r2SCAN gives a (1 1 0)-oriented surface of MnFe2Ni3 in Amm2 (6.1-Å-thick slab) a net magnetic moment μ of 2.05 μB/atom. r²SCAN+SOC gives Li substituting for Au (LiAu) (12-fold site) in MgAu5Bi in P4/mmm (sublattice concentration 1/20) (remark: doubtful: it includes the strain energy of another functional's geometry) a ΔE_sub of -0.79 eV. HSE06 gives the neutral Cd vacancy (VCd) (next to 4 Se) in Cd4SSe3 in Amm2 (32-atom supercell) (remark: doubtful: the run may have ended in a false, metastable or unconverged electronic or spin state) a calculated largest energy gap near the Fermi level of 1.118 eV, a calculated energy separation between the highest filled and lowest empty states of 0.000 eV and a highest spin moment of any atom of 0.318 Bohr magnetons. PBEsol predicts that a (1 1 0)-oriented surface of Sc2TiZn3 in P4/mmm (9.1-Å-thick slab) has a D(E) averaged from about 0.2 eV below to about 0.2 eV above E_F of 1.262 states/eV per atom. LDA gives the (110) surface of Nb5Mo in P4/mmm (9.2 Å film) (remark: doubtful: it includes the strain energy of another functional's geometry) a surface energy per unit area of 2.53 J/m2. r2SCAN predicts that Au5Sn2Sb2 in C2/m has a volume per atom of 24.1 Å³ per atom. PBEsol predicts that a (10-10)-oriented surface of Y2ZrIr3 in P63/mmc (14.6-Å-thick slab) has a D(E) averaged from about 0.2 eV below to about 0.2 eV above E_F of 0.603 states/eV per atom. MEAM (force field) gives a (11-20)-oriented surface of Mn2Fe4Ni in R-3m (6.0-Å-thick slab) a surface energy per unit area of 2.06 J/m2. HSE06 predicts that Fe2NiPt4In in Fmmm (remark: doubtful: it includes the strain energy of another functional's geometry) has a formation energy from the elements of -0.53 eV per atom. PBEsol predicts that the neutral O vacancy (VO) in SrPt2O6 in P-31m (27-atom supercell) has a D(E) averaged from about 0.4 eV below to about 0.4 eV above E_F of 0.751 states/eV per atom. MACE-MPA-0 (machine-learned potential) predicts that La2Fe4AsPN2 in Amm2 has a volume per atom of 14.0 Å³ per atom. r²SCAN+D3(BJ) gives BiSbSe3 in Cm a volume per atom of 28.6 Å³ per atom. r2SCAN gives a (1 0 0)-oriented surface of VAu3 in P4/nmm (9.3-Å-thick slab) a D(E) averaged from about 0.2 eV below to about 0.2 eV above E_F of 0.433 states/eV per atom. B1WC gives K5AuBi2 in R-3m a calculated largest energy gap near the Fermi level of 1.029 eV and a calculated energy separation between the highest filled and lowest empty states of 1.029 eV. HSE06 gives Na substituting for Ca (NaCa) in Ca2Pt3CuGa4 in P-4m2 (sublattice concentration 1/8) a D(E) averaged from about 0.4 eV below to about 0.4 eV above E_F of 0.354 states/eV per atom. BEEF-vdW gives a (1 1 0)-oriented surface of MnCo2Al in Fm-3m (4.0-Å-thick slab) a D(E) averaged from about 0.2 eV below to about 0.2 eV above E_F of 1.271 states/eV per atom, a spin polarization ratio near the Fermi energy of 3.27 % and a highest spin moment of any atom of 2.792 Bohr magnetons. HSE06 predicts that Ga substituting for Zn (GaZn) (site 5 of 5) in Mg3Zn5S5Te3 in P3m1 (sublattice concentration 1/15) (remark: doubtful: the cell isn't fully relaxed) has a ΔE_sub of 1.38 eV. TM predicts that the neutral P vacancy (VP) in Ca2Cu2PAs in P-6m2 (vs. pure elements, 24 atoms/cell) (remark: doubtful: the cell isn't fully relaxed) has a defect formation energy of 3.94 eV. MACE-MPA-0 (machine-learned potential) gives a (0001)-oriented surface of Sc6Sn2O in P-3m1 (5.1-Å-thick slab) a surface energy per unit area of 1.09 J/m2. MACE-MPA-0 (machine-learned potential) predicts that Mn2Pt2Ni7 in C2/m has a formation energy from the elements of -0.08 eV per atom. PBEsol gives the (100) surface of YPdBC in P4/nmm (7.4 Å film) a calculated E_g of 0.00 eV. PBEsol gives the neutral Se vacancy (VSe) (site 4 of 4) in SnGe4SSe4 in Cm (vs. pure elements, 30 atoms/cell) a defect formation energy of 2.05 eV. HSE06 gives neutral W on the Mg site (WMg) in Mg2WPd9 in P4/mmm (vs. pure elements, 48 atoms/cell) (remark: doubtful: it includes the strain energy of another functional's geometry) a defect formation energy of 1.35 eV. PBEsol predicts that Os substituting for Fe (OsFe) (site 1 of 2) in Fe3O4 in Cmcm (sublattice concentration 1/18) (remark: not the ground state) has a D(E) averaged from about 0.4 eV below to about 0.4 eV above E_F of 0.794 states/eV per atom, a spin polarization ratio near the Fermi energy of -65.60 %, a net μ_spin per cell of 54.08 Bohr magnetons and a highest spin moment of any atom of 3.588 Bohr magnetons.